First-principles data

crystal  space group  theory  volume [Å^3/atom]
CrCaBaF7  P21/c  r2SCAN+U  14.2
CrAlMgS4  Imma  DFT-r2SCAN  18.8